Computed values

Q: What does transition-state theory on r²SCAN+rVV10 give for the reaction Ga-O-H* + ZrCl4 → Ga-O-ZrCl3* + HCl (next cycle's ligand exchange; following O-H* + GaMe3 → O-GaMe2* + CH4 and then O-GaMe2* + H2O → O-GaMe(OH)* + CH4 and then O-GaMe(OH)* + H2O → O-Ga(OH)2* + CH4; the grafted Ga is bonded to one O and one OH of the surface) on α-cristobalite SiO2(101) with a single-silanol surface concentration of 4.9 × 10¹⁴ cm⁻² (computational cell spanning 1.63 nm^2) (remark: this method missed its lab check on barriers; the products lie above the transition state; the starting surface has a lower form)?
A: The log10 of the rate constant (s⁻¹) for reaction from the adsorbed state at 100 °C is 0.6, the log10 of the rate constant (s⁻¹) for reaction from the adsorbed state at 200 °C is 3.3, the log10 of the rate constant (s⁻¹) for reaction from the adsorbed state at 300 °C is 5.0 and the log10 of the rate constant (s⁻¹) for reaction from the adsorbed state at 400 °C is 6.2.

Task: estimate the HISS result for a Tc-on-Ti substitution in rutile (TiO2) (total spin moment of 3 μB in the 0 charge state and 2 μB in the -1 charge state) (remark: a lower electronic state was found; depends on the cell's size; such values missed their lab check).
Answer: vertical optical ionization energy, electron to the conduction band, initial charge state -1 1.59 eV

Q: What does rev-vdW-DF2 give for OH* on Al/Rh-terminated RhAl(110) precovered with 3.0 AlCl/nm² (periodic surface cell of 1.01 square nanometres) (remark: the search may have missed a lower arrangement of the layer)?
A: The Bader charge on the adsorbate (net) is -0.76 e, the change in work function due to adsorption is -0.26 eV and the highest harmonic wavenumber of the adsorbate is 3690 cm-1.

Q: What does DFT-r2SCAN give for an H on metal at an O vacancy holding two H (charge +2) in amorphous InGaZnO4 cooled from the melt at 3 K/ps (remark: such values missed their lab check, which had only other elements; a learned potential made the glass; some sites include a lasting rearrangement of the glass)?
A: The magnitude of the ²H NQCC C_Q, 8-site average is 0.058 MHz, the min. absolute ²H QCC (C_Q, 8 sites) is 0.029 MHz, the max abs(C_Q) for ²H over 8 sites is 0.079 MHz and the 1σ width of the distribution of ²H quadrupolar coupling (C_Q) magnitudes over 8 sites is 0.016 MHz.

Q: What does PBE0-D3(BJ)/SMD//B3LYP-D4 give for cleavage of the Ge–O bond of GeF3–OSi(OH)3, a molecular model of germanium silicate, by H2O2 in aqueous solution with retention of the O–O linkage (3 additional explicit water molecules, 1 M etchant, associative mechanism) (remark: this method missed its lab check; counts from a minimum that may not be reached)?
A: The activation free energy at 25 °C (largest rise from the reactants or any earlier minimum, on or off the pathway) is 42.8 kJ mol⁻¹ and the log10(k_Eyring/s⁻¹) per bond at 25 °C with 1 mol/L etchant is 5.3.

Q: What does r²SCAN on HSE06 geometries give for the complex formed by an O-on-N substitution and a Si-on-Al substitution in aluminum nitride AlN (charge -1, spin 1/2, about Cs symmetry, nucleus: Al with 4 N at 1.86 to 1.89 Å, 3.04 Å from the atom with the most spin, mean of 2 alike)?
A: The quadrupole coupling constant CQ(²⁷Al) is 2.15 MHz and the spin density integrated over the atom's Voronoi cell is 0.005 electrons.

Task: estimate the RPBE result for Mo substituting for Cu at the Σ5 (310)[001] symmetric tilt grain boundary in fcc Cu (one Mo atom per 0.20 nm² of boundary, pulled along its normal at 0 K with the lateral lattice held, 40-site bicrystal 3.6 Å across at its narrowest with boundaries 12 Å apart) (remark: not checked against measurements; usually a few % past an instability).
Answer: theoretical tensile strength (peak normal stress) 16.6 GPa

Q: What does HSE06 ΔSCF give for an Al atom (bonded to 5 O at 1.79 to 2.05 Å; 2.1 Å from the defect's centre; 2.0 Å into the amorphous Al2O3 from the interface) at an O vacancy (charge +2; 2.8 Å into the amorphous Al2O3 from the interface) in a stack of Al2O3 on Si(001) (remark: atoms' shifts narrowly missed their lab check; one small model of the interface; includes a wider rearrangement of the stack; the frozen core made Al's shifts 12% off in test molecules)?
A: The Al 2p binding energy shift relative to the average inside the defect-free amorphous Al2O3 is 1.06 eV.

Q: What does DFT-r2SCAN give for the complex formed by a Mg-on-Si substitution and a Ti-on-Si substitution in β-Si3N4 (net spin moment: 0 μB for charge 0, 1 μB for charge -1, metastable defect configuration for charge -1) (remark: the spin is unsure; one vibration describes it poorly; the carrier changes its orbital on the way; the carrier moves to other atoms on the way, and a lower barrier may exist; such barriers missed their lab check, and real ones can be far lower)?
A: The classical electron trapping barrier from configuration-coordinate potential energy curves, defect charge 0 before capture is 1.58 eV.

Q: What does DD-PBE0 on r²SCAN+rVV10 geometries give for (Zn, F) co-doped anatase TiO2 (1 Zn_Ti + 2 F_O in 16 f.u.) (space group P-4m2, lowest-energy configuration sampled, fully relaxed at zero pressure) (remark: not checked against measurements)?
A: The calculated Eg is 3.53 eV.

Q: What does r²SCAN+rVV10//rev-vdW-DF2 give for the dissociation step H2(a) → 2 H(a) on Ir(211) bearing an adlayer of 2.2 EtCp per square nanometre (periodic surface cell of 1.82 square nanometres) (remark: the same calculation in rev-vdW-DF2 missed its lab check on clean surfaces' barriers; the saddle is mainly another motion than the bond's breaking; the clean surface's cell may differ in width; the clean surface's value is doubtful; the top lies below the separated reactants or products)?
A: The transition-state energy relative to that on the clean surface, both referenced to the gas phase is -0.03 eV.

Task: estimate the HISS result for a Ni-on-La substitution in hexagonal La2O3 (P-3m1) (net spin moment: 2 μB for charge -1, 1 μB for charge -2, metastable defect configuration for charge -2) (remark: it has rearranged away from the named sites; such values missed their lab check).
Answer: vertical optical ionization energy, electron to the conduction band, initial charge state -2 3.22 eV